First-principles data

Compound & Symmetry & Theory & Remark & Result \\
\hline
ZrNbFe$_3$Rh & R3m, No. 160 & r²SCAN & - & density 8.53 g/cm³; energy above competing phases 87 meV/atom; cohesive energy 5.48 eV/atom; states at Fermi level 0.53 per eV per atom \\
(0 0 1)-oriented Hg$_5$Ga$_2$Se$_8$ surface & P$\bar{4}$, No. 81 & r²SCAN & may be polar & surface energy 0.48 J/m2 \\
(1 1 2)-oriented cristobalite-like GeSe$_2$ surface & I$\bar{4}$2d, No. 122 & r2SCAN+rVV10 & - & surface energy 0.50 J/m2 \\
(0 1 0)-oriented AuVO$_4$ surface & C2/c, No. 15 & r²SCAN & - & surface energy 0.30 J/m2 \\
MgZn$_2$In$_3$Al$_4$SnSbN$_{12}$ & P1, No. 1 & r²SCAN & - & energy above competing phases 48 meV/atom \\
Zr8TiNbZn2Sb4 & I-42m & r²SCAN & - & net magnetic moment 0.00 μB/atom \\
CuInZrSe$_2$S & P$\bar{3}$m1, No. 164 & r2SCAN+rVV10 & - & shear modulus 17 GPa; Young's modulus 45 GPa \\
La$_8$Ga$_{16}$O$_{35}$Se & C2/m, No. 12 & r2SCANh & - & volume 13.3 Å³/atom \\